Simulation summary

compound & symmetry & system & functional & remark & result & lab value \\
\hline
tetragonal HfPd$_{2}$Cu & I4/mmm & - & PET-MAD-S 1.6 (machine-learned potential) & - & modulus of rigidity (Hill average) 64.29 GPa; isotropic Young's modulus in the Voigt–Reuss–Hill (VRH) scheme 170.0 GPa; elastic constant C$_{11}$ 206.5 GPa; elastic constant C$_{12}$ 154.0 GPa; elastic constant C$_{13}$ 115.2 GPa; elastic constant C$_{33}$ 252.8 GPa & - \\
triclinic CuAg$_{3}$Hg$_{2}$Si$_{2}$S$_{8}$ & P1 & under 1.5 GPa & r²SCAN & - & electron band mass 0.20 mₑ & - \\
L12 Fe3Ga & Pm-3m & +1.5% uniaxial strain along [111] & HISS & - & calculated energy gap 0.00 eV & - \\
tetragonal MnFe$_{2}$Si & P4/mmm & - & r²SCAN & - & magnetization M 1.79 μB/atom & MnFe2Si (L21, Fm-3m): saturation moment per atom = 0.44 μB (spontaneous magnetisation at 4.2 or 5 K) \\
tetragonal Y$_{5}$AgSe$_{8}$ & I$\bar{4}$ & under +3.38% shear between [001] and [100] & HSE12s & - & calculated energy gap 2.33 eV & - \\
orthorhombic ordered In$_{0.25}$Sc$_{0.75}$N & Imm2 & - & r²SCAN & - & calculated energy gap 1.88 eV & - \\
monoclinic Ca$_{3}$La$_{6}$BC$_{2}$Ge$_{3}$ & C2/m & - & MS1 & doubtful: it includes the strain energy of another functional's geometry & formation energy -0.28 eV/atom & - \\
ZrMo2Se4Te2 & Cm & - & rVV10 & - & density of states within about 0.2 eV of the Fermi energy 0.538 states/eV per atom & - \\